First-principles data

Within r2SCAN, InAl2P2As (I-4m2, tetragonal) is found to have a cell volume per atom of 23.0 Å³ per atom.
SrCaSn2O6 (Pmc21) was studied in PBEsol, where its cell volume per atom equals 12.8 Å³ per atom.
ZnPbP2 (I-42d, tetragonal) was studied in r2SCAN, where its cell volume per atom equals 23.9 Å³ per atom.
TiCu2Ga (Fm-3m, cubic) was studied in r2SCAN-L, where its cell volume per atom equals 13.4 Å³ per atom.